ordered Na<sub>0.375</sub>Li<sub>0.625</sub>F in F222
functional: HSE06 hybrid DFT
theoretical band gap: 9.89 eV